DFT results

According to r2SCAN+U, CsSrVF6 in Imma has a Cs 5p electron count per atom (filled states) of 6.0, a band center ε_5p − E_VBM of occupied Cs states of -7.07 eV, a V 3d electron count per atom (filled states) of 2.9, a band center ε_3d − E_VBM of occupied V states of -2.22 eV, a F 2p electron count per atom (filled states) of 5.7 and a band center ε_2p − E_VBM of occupied F states of -4.31 eV.